{"compound": "Ge17Se2", "space_group": "#11", "method": "r2SCAN+rVV10", "ρ [g/cm3]": 5.27, "ΔE vs. competing phases [meV/atom]": 26, "energy of cohesion [eV per atom]": 3.94}
{"compound": "Ag3Ge5P6", "space_group": "#217", "method": "r2SCAN meta-GGA", "formation enthalpy [eV per atom]": -0.1}
{"compound": "KW7Si6N18", "space_group": "C2/m", "method": "r2SCAN meta-GGA", "rigidity modulus [GPa]": 66, "E [GPa]": 166}
{"compound": "Ta4V2Re4O29", "space_group": "#5", "method": "r2SCAN+rVV10", "ρ [g/cm3]": 6.50, "ΔE vs. competing phases [meV/atom]": 40, "energy of cohesion [eV per atom]": 6.35}